Computed values

According to r²SCAN with half a core hole, an O atom (neighbours Ga at 1.98 Å (which has 4 O), In at 2.05 Å (4 O), In at 2.06 Å (5 O), Zn at 2.11 Å (4 O); 1.87 Å from the defect) at an O vacancy (charge +2; the missing O was bonded to 3 In and 1 Zn; nearest metals Zn at 2.1 Å, In at 2.3 Å, In at 2.4 Å, In at 2.6 Å and Ga at 3.8 Å) in amorphous In-Ga-Zn oxide (In:Ga:Zn = 3:1:1) (1 eV broadening, energy scale calibrated to ZnO's measured peak) (remark: not checked against measurements; a learned potential made the glass) has an O K-edge absorption cross section at the 1st of 2 peaks of 1.10 Mb and an absolute height of the 2nd of 2 peaks in the oxygen K-edge absorption spectrum of 1.11 Mb.
At the r²SCAN ΔSCF on r²SCAN+rVV10 geometries level, a surface Ti atom (bonded to 8 Si, and to N of the adsorbate; 0.1 Å above the adsorbate-free surface's top heavy atom) beside intact adsorbed W(NtBu)2(NMe2)2 on clean (001)-oriented C54 TiSi2 surface (0.64 nm⁻² coverage) (remark: its lab check passed, but had no case like this; the thin slab distorts; the surface is metastable, as it has a lower form; partly dissociated, with a bond stretched by over 18%; its calibration, in a metal, may not carry over; a bond of the surface opens) shows a BE(Ti 2p3/2) relative to the Fermi edge with single-line experimental calibration of 454.09 eV.
At the LC-ωPBE-D3(BJ)/SMD//B3LYP-D4 level, Si(OH)F2-OH + HF + HCl in water, Si-O bond cleavage (extra explicit H2O: 3, etchant: 1 mol/L, preassociated, mechanism: associative) (remark: this method missed its lab check) shows a Gibbs energy of activation at 25 °C taken as the largest increase from the reactants or any preceding minimum of 45.1 kJ mol⁻¹ and a log10 of the Eyring rate constant per bond (s⁻¹) at 25 °C and 1 M preassociated etchant of 4.9.
At the optB88-vdW//rev-vdW-DF2 level, Ti(cyclo[CCHCHCHCH])Cp adsorbed on Si/Ti-terminated Ti5Si3(0001) (remark: the same calculation in rev-vdW-DF2 missed its lab check; the program warned about an electronic state; an adsorbate's ring lies on the surface, and has nearly left its metal) shows a formation energy E_f with respect to solid titanium and gaseous CH4 and H2 of 7.41 eV.
According to harmonic transition-state theory on RPBE//rev-vdW-DF2, the elementary step CHNC(CH3)NC* → CH3C(N)NC* + CH* on RuAl(110) with mixed Al/Ru termination has a log₁₀ of the forward rate constant k_f (s⁻¹) at 200 °C of 1.1, a log₁₀ of the forward rate constant k_f (s⁻¹) at 300 °C of 3.3, a log₁₀ of the forward rate constant k_f (s⁻¹) at 400 °C of 4.8 and a log10(k_rev/s⁻¹) at 300 °C, per site at unit coverages of 0.6.
According to HSE06, Si on Al's site next to Zr on Al's site in wurtzite AlN in P63mc (charge +1, spin 1/2, about C1 symmetry, nucleus: N with 3 Al at 1.86 to 1.88 Å and 1 Zr at 2.20 Å, 2.2 Å from the atom with the most spin) has a net p-electron spin within the atom's projector augmented-wave sphere of 0.006 electrons.
At the GGA-PBEsol level, Mg- and Ta-codoped o-Hf0.5Zr0.5O2 (Pca2₁), Mg at 6.25% and Ta at 12.5% of the cation sublattice (stress-free, one SQS (Hf13Zr13Ta4Mg2O64), homogeneous switching, polar layers become spacers and spacers become polar) (remark: not checked against measurements) shows an energy of the switched state relative to the initial state, with the dopant sites unchanged of 0.8 meV per formula unit and a spontaneous polarization P_s (half the switched charge along c) of 53.2 μC/cm2.
At the PBEsol ΔSCF on r²SCAN geometries level, C on O's site next to Ga on Hf's site in HfZrO4 in Pc (polar orthorhombic phase, Hf and Zr in alternate (001) planes, charge +3, on the O site with 2 Zr at 2.04 to 2.16 Å and 1 Hf at 2.13 Å, atom: Ga with 4 O at 1.83 to 2.16 Å and 1 C at 1.94 Å, part of the defect) (remark: such values missed their lab check, which had only other elements) shows a ΔE_B(Ga 2p) relative to Ga_Hf (q = -1) of 0.08 eV.
At the r²SCAN level, a free-standing (100) nanofilm (thickness 1.68 nm) of orthorhombic palladium silicide (PdSi) in Pnma, orthorhombic ([010] transport at 300 K, 24 atomic layers, two Si-terminated surfaces with an as-cut outer Si–Pd interlayer distance of 0.97 Å) (remark: not checked against measurements) shows a width-normalized ballistic conductance at ΔE_F = -0.2 eV of 9.53 G₀/nm, a width-normalized ballistic conductance at ΔE_F = -0.1 eV of 8.73 G₀/nm, a width-normalized ballistic conductance at ΔE_F = +0.1 eV of 8.43 G₀/nm and a width-normalized ballistic conductance at ΔE_F = +0.2 eV of 8.41 G₀/nm.
At the PBEsol ΔSCF on r²SCAN+rVV10 geometries level, a C atom (bonded to 2 C and S) of intact adsorbed PhSH on hydroxylated (-111) face of monoclinic-phase ZrO2 bearing 4.5 bridging OH groups per square nanometer (0.75 nm⁻² coverage) (remark: not checked against measurements; at best metastable, as a reacted form is lower) shows a core-level C 1s binding-energy shift (relative to C bonded to 2 C and S in gaseous PhSH) of -0.70 eV.
At the PBEsol on HSE06 geometries level, an O vacancy (charge 0; 0.5 Å into the amorphous In3GaZn2O8 from the interface; nearest its centre are Ga at 1.4 Å, Zn at 1.6 Å and Hf at 2.1 Å) in a stack of non-crystalline HfO2 layer over a non-crystalline In3GaZn2O8 underlayer (remark: atoms' shifts narrowly missed their lab check; one small model of the interface) shows a change in initial-state Ga 2p binding energy caused by the defect at one atom 1.4 Å from its centre of 0.34 eV, a change in initial-state Zn 2p binding energy caused by the defect at one atom 1.6 Å from its centre of 0.68 eV, a change in initial-state Hf 4f binding energy caused by the defect at one atom 2.1 Å from its centre of 0.21 eV, a change in initial-state O 1s binding energy caused by the defect at one atom 2.5 Å from its centre of 0.08 eV, a change in initial-state O 1s binding energy caused by the defect at one atom 2.7 Å from its centre of 0.22 eV and an initial-state contribution to the defect-induced O 1s binding-energy shift ΔE_B of an individual atom 2.8 Å from the defect center (algebraically lower of 2 distinct shifts at that distance) of -0.12 eV.
According to r²SCAN on HSE06 geometries, a pair made of a H interstitial and a Mg dopant on a Ti site in anatase TiO2 in I41/amd, tetragonal (charge 0, spin 1/2, about Cs symmetry, nucleus: O with 3 Ti at 1.93 to 1.99 Å, 2.71 Å from the atom with the most spin, mean of 2 alike) (remark: this charge is never the stable one; in a test radical the isotropic part was over 25% off the all-electron value) has a Fermi contact hyperfine coupling a_iso of ¹⁷O of -11.5 MHz and a ¹⁷O anisotropic hfi parameter (A∥ − a)/2 of -7.90 MHz.